Computed values

SiH4 (space group I-43m), at 1 GPa
functional: mBEEF
effective mass of electrons: 0.91 m_e

C34H44 (space group P-1), at 1.5 GPa
functional: HSE06+D3
effective mass of electrons: 3.03 m_e

K2GeI6 (space group I4/m)
functional: DFT-r2SCAN
effective mass of electrons: 0.34 m_e

ZnSb2O6 (space group C2/m), at 5 GPa
functional: DFT-HSE06
effective mass of electrons: 0.27 m_e

PbCa3O4 (space group Pm-3m)
functional: DFT-r2SCAN
effective mass of electrons: 0.72 m_e

CsHgNO3Cl2 (space group P63/mmc), +1% biaxial strain in the (10-10) plane
functional: DFT-PBEsol
effective mass of electrons: 1.01 m_e

RbNaPb2P2 (space group P3m1)
functional: DFT-r2SCAN
effective mass of electrons: 0.18 m_e

Mg4ZnSeTe4 (space group R3m)
functional: DFT-r2SCAN
effective mass of electrons: 0.17 m_e

LaLuAl2O6 (space group P4/mmm)
functional: vdW-DF2
effective mass of electrons: 0.68 m_e

Li4Sr4As3P (space group Pm), at 3 GPa
functional: DFT-HSE06
effective mass of electrons: 0.47 m_e

C5H4N2O2 (space group P21/m), -3% uniaxial strain along [010], other dimensions held
functional: r2SCAN+D3(BJ)-ATM
remark: doubtful
effective mass of electrons: 3.05 m_e

Na3PTe4 (space group Pmn21)
functional: DFT-PBEsol
effective mass of electrons: 0.73 m_e

Sr2PI (space group R-3m)
functional: DFT-HSE06
effective mass of electrons: 0.44 m_e

1T-PtS2 (space group P-3m1)
functional: rVV10
effective mass of electrons: 0.27 m_e

Sr2SeI2 (space group P-3m1)
functional: DFT (LDA)
effective mass of electrons: 0.55 m_e

CO2 (space group P42/mnm), at 0.5 GPa
functional: TASK
effective mass of electrons: 2.50 m_e